| compound | space group | system | functional | result | experiment |
|---|---|---|---|---|---|
| Ni9Ga3C | P4/mmm | - | vdW-DF-cx | average DOS within approximately ±0.4 eV of the Fermi level 0.697 states/eV per atom | - |
| RuCo3Si8 | R-3m | - | revTPSS | average DOS within approximately ±0.4 eV of the Fermi level 0.340 states/eV per atom | - |
| MnFeAs | P4/nmm | - | DFT (PBE) | average DOS within approximately ±0.4 eV of the Fermi level 0.759 states/eV per atom; largest atomic spin magnetic moment 3.074 Bohr magnetons | ordered moment 3.6 μB (tetragonal, for Mn, 290 K) |
| Si2GeSn | Cm | - | DFT (PBEsol) | average DOS within approximately ±0.4 eV of the Fermi level 0.121 states/eV per atom | - |
| SnGeSi | Cm | +0.8% biaxial strain in the (100) plane | DFT (PBE) | average DOS within approximately ±0.4 eV of the Fermi level 0.135 states/eV per atom; strain energy 1.015 meV atom⁻¹; mean in-plane stress σ_∥ (positive = tensile) 0.841 GPa | - |
| AuAg9In2 | Cmmm | - | DFT (r2SCAN) | average DOS within approximately ±0.4 eV of the Fermi level 0.277 states/eV per atom | - |
| TaMo3S6Se2 | Pm | +2% biaxial strain in the (001) plane | BLYP | average DOS within approximately ±0.4 eV of the Fermi level 0.249 states/eV per atom | - |
| NiIr | Imma | - | DFT (LDA) | average DOS within approximately ±0.4 eV of the Fermi level 1.629 states/eV per atom; largest atomic spin magnetic moment 0.000 Bohr magnetons | - |